First-principles data

Task: estimate the r2SCAN meta-GGA result for Ge2 Nb2 Ni1(100) surface (#12) (film thickness 12.8 Å).
Answer: mean distance to the nearest neighbour 2.463 Å, distance between the film's outermost nuclei 12.24 Å and shortest distance between two atoms 2.277 Å

Q: What does HSE06 hybrid DFT give for Ag1 S1 Sb1(100) surface (#62) (film thickness 12.3 Å)?
A: The mean distance to the nearest neighbour is 2.450 Å, the distance between the film's outermost nuclei is 10.52 Å and the shortest distance between two atoms is 2.407 Å.